Simulation summary

Calculations on ordered Ba0.75Sr0.25O (No. 221) (under uniaxial strain of +4.5% in the [001] direction) with optB88-vdW yield a volume per atom of 21.0 Å³ per atom.